Bi8Te3 (space group R-3m) / r²SCAN+rVV10 / per-atom electron population of the occupied Bi(6s) states 1.9 / occupied Bi 6s band centre relative to EF -11.03 eV / per-atom electron population of the occupied Bi(6p) states 3.0 / occupied Bi 6p band centre relative to EF -2.93 eV / per-atom electron population of the occupied Te(5s) states 1.9 / occupied Te 5s band centre relative to EF -11.62 eV
AuGeS (space group Pca21) / r²SCAN / per-atom electron population of the occupied S(3p) states 4.6 / occupied S 3p band centre relative to EF -3.76 eV
Cs3K2UO6 (space group C2/m, monoclinic) / r²SCAN / per-atom electron population of the occupied Cs(5p) states 5.9 / occupied Cs 5p band centre relative to EF -7.91 eV / per-atom electron population of the occupied K(3p) states 6.0 / occupied K 3p band centre relative to EF -12.29 eV / per-atom electron population of the occupied U(6d) states 1.8 / occupied U 6d band centre relative to EF -2.53 eV
YbCrPoO6 (space group P-31c) / r²SCAN / per-atom electron population of the occupied Yb(5d) states 1.0 / DOS-weighted average of E − E_VBM over occupied Yb 5d states -3.98 eV / per-atom electron population of the occupied Yb(4f) states 13.1 / DOS-weighted average of E − E_VBM over occupied Yb 4f states -1.86 eV / per-atom electron population of the occupied Cr(3d) states 4.0 / DOS-weighted average of E − E_VBM over occupied Cr 3d states -2.53 eV
Cs2IrOCl5 (space group Cmcm, orthorhombic) / r²SCAN+rVV10 / per-atom electron population of the occupied Cs(5p) states 6.0 / DOS-weighted average of E − E_VBM over occupied Cs 5p states -6.55 eV / per-atom electron population of the occupied Ir(5d) states 6.8 / DOS-weighted average of E − E_VBM over occupied Ir 5d states -3.38 eV / per-atom electron population of the occupied O(2p) states 4.5 / DOS-weighted average of E − E_VBM over occupied O 2p states -3.37 eV
C20H22Cl2N2O6PdS2 (space group P-1, triclinic) / r²SCAN+rVV10 / per-atom electron population of the occupied N(2p) states 1.8 / DOS-weighted average of E − E_VBM over occupied N 2p states -8.72 eV / per-atom electron population of the occupied H(1s) states 0.6 / DOS-weighted average of E − E_VBM over occupied H 1s states -6.03 eV / per-atom electron population of the occupied Pd(4d) states 8.9 / DOS-weighted average of E − E_VBM over occupied Pd 4d states -1.41 eV
Ag9In2Ga (space group P4/mmm, tetragonal) / r²SCAN / per-atom electron population of the occupied Ga(4s) states 1.5 / occupied Ga 4s band centre relative to EF -6.36 eV / per-atom electron population of the occupied Ga(4p) states 2.5 / occupied Ga 4p band centre relative to EF -3.31 eV
SmNiGa (space group Pnma) / r²SCAN / per-atom electron population of the occupied Ga(4p) states 2.3 / occupied Ga 4p band centre relative to EF -2.32 eV
SrCo4In6 (space group Fmm2) / r²SCAN / per-atom electron population of the occupied Co(3d) states 7.8 / occupied Co 3d band centre relative to EF -2.38 eV / per-atom electron population of the occupied In(5s) states 1.3 / occupied In 5s band centre relative to EF -5.45 eV / per-atom electron population of the occupied In(5p) states 2.2 / occupied In 5p band centre relative to EF -2.95 eV
La6GeP2Te3 (space group C2/m, monoclinic) / r²SCAN+rVV10 / per-atom electron population of the occupied La(5d) states 2.0 / per-atom electron population of the occupied La(4f) states 0.2 / occupied La 4f band centre relative to EF -2.12 eV / per-atom electron population of the occupied Ge(4s) states 1.3 / occupied Ge 4s band centre relative to EF -7.61 eV / per-atom electron population of the occupied Ge(4p) states 3.0
CoB (space group Pnma, orthorhombic) / r²SCAN / per-atom electron population of the occupied Co(3d) states 7.9 / occupied Co 3d band centre relative to EF -2.34 eV / per-atom electron population of the occupied B(2p) states 2.6 / occupied B 2p band centre relative to EF -5.80 eV
V2H (space group I41/amd, tetragonal) / r²SCAN / per-atom electron population of the occupied V(3d) states 4.0 / occupied V 3d band centre relative to EF -1.51 eV / per-atom electron population of the occupied H(1s) states 1.2 / occupied H 1s band centre relative to EF -7.20 eV
FeNi2Pt6 (space group Fmmm) / r²SCAN / per-atom electron population of the occupied Fe(3d) states 6.4 / occupied Fe 3d band centre relative to EF -4.03 eV / per-atom electron population of the occupied Ni(3d) states 8.7 / occupied Ni 3d band centre relative to EF -2.23 eV / per-atom electron population of the occupied Pt(5d) states 9.0 / occupied Pt 5d band centre relative to EF -3.53 eV
Ba4Rh2CuZn (space group P-6m2, hexagonal) / r²SCAN+rVV10 / per-atom electron population of the occupied Zn(3d) states 10 / occupied Zn 3d band centre relative to EF -7.34 eV
Ca2LaGaO (space group P4/mmm, tetragonal) / r²SCAN / per-atom electron population of the occupied Ga(4p) states 3.1 / occupied Ga 4p band centre relative to EF -1.25 eV / per-atom electron population of the occupied O(2p) states 5.1 / occupied O 2p band centre relative to EF -5.63 eV
MnCo2 (space group Cmmm) / r²SCAN / per-atom electron population of the occupied Mn(3d) states 5.8 / occupied Mn 3d band centre relative to EF -2.11 eV / per-atom electron population of the occupied Co(3d) states 7.8 / occupied Co 3d band centre relative to EF -2.58 eV
Na2Y(CO3)2(OH) (space group C2/c) / r²SCAN+rVV10 / per-atom electron population of the occupied O(2p) states 4.8 / DOS-weighted average of E − E_VBM over occupied O 2p states -2.97 eV
C4H8AgNO2S (space group P212121, orthorhombic) / r²SCAN+rVV10 / per-atom electron population of the occupied N(2p) states 4.0 / DOS-weighted average of E − E_VBM over occupied N 2p states -5.90 eV / per-atom electron population of the occupied H(1s) states 0.6 / DOS-weighted average of E − E_VBM over occupied H 1s states -6.26 eV / per-atom electron population of the occupied S(3p) states 3.9 / DOS-weighted average of E − E_VBM over occupied S 3p states -3.30 eV
Ba4InO2 (space group Ima2, orthorhombic) / r²SCAN+rVV10 / per-atom electron population of the occupied O(2p) states 5.3 / occupied O 2p band centre relative to EF -3.70 eV
EuIr4B4 (space group P42/n, tetragonal) / r²SCAN / per-atom electron population of the occupied Eu(5d) states 1.7 / occupied Eu 5d band centre relative to EF -4.10 eV / per-atom electron population of the occupied Eu(4f) states 6.7 / occupied Eu 4f band centre relative to EF -0.50 eV / per-atom electron population of the occupied Ir(5d) states 7.8 / occupied Ir 5d band centre relative to EF -4.03 eV
ZrAuGe2 (space group P4/nmm, tetragonal) / r²SCAN / per-atom electron population of the occupied Ge(4p) states 2.8 / occupied Ge 4p band centre relative to EF -3.22 eV
Zr2TaAl (space group P4/mmm, tetragonal) / r²SCAN / per-atom electron population of the occupied Zr(4d) states 3.1 / occupied Zr 4d band centre relative to EF -1.52 eV / per-atom electron population of the occupied Ta(5d) states 4.0 / occupied Ta 5d band centre relative to EF -1.19 eV / per-atom electron population of the occupied Al(3p) states 2.3 / occupied Al 3p band centre relative to EF -2.16 eV
Cm4SiS3 (space group I4/mmm, tetragonal) / r²SCAN / Cm 6d electron count per atom (filled states) 2.2 / Cm 5f electron count per atom (filled states) 7.1 / mean energy of the occupied curium 5f states measured from EF -3.84 eV / per-atom electron population of the occupied Si(3p) states 2.9 / occupied Si 3p band centre relative to EF -1.93 eV / per-atom electron population of the occupied S(3p) states 4.5
ScHfCo2 (space group P4/mmm) / r²SCAN / per-atom electron population of the occupied Sc(3d) states 2.0 / occupied Sc 3d band centre relative to EF -2.00 eV / per-atom electron population of the occupied Hf(5d) states 3.2 / occupied Hf 5d band centre relative to EF -2.35 eV / per-atom electron population of the occupied Co(3d) states 7.8 / occupied Co 3d band centre relative to EF -2.04 eV